1. calcium nitride chloride (Ca2NCl) (No. 166), -2% axial strain in the [0001] direction: PBE+D3(BJ) strain-induced change in total energy 2.484 meV atom⁻¹, stress along the uniaxial loading direction (positive for tension) -2.150 GPa
2. ordered AlP0.5As0.5 (No. 160), (0001)-plane biaxial strain: -3%: PBEsol strain-induced change in total energy 22.14 meV atom⁻¹, mean biaxial stress (tension positive) -5.608 GPa